Simulation summary

LDA on r2SCAN+rVV10 geometries predicts that a free-standing (111) film of 2 cation layers cut from non-polar orthorhombic (Pbcn) Hf0.5Zr0.5O2 (indexed on a 4.9 × 5.7 × 5.2 Å cell, Hf and Zr in alternate planes, bare) (remark: not checked against measurements; it may have no barrier to the lower form; only metastable) has a γ_surf (mean of both faces) of 1.5 J/m2 and a magnitude of the vacuum-level offset between the two faces of 0.20 eV.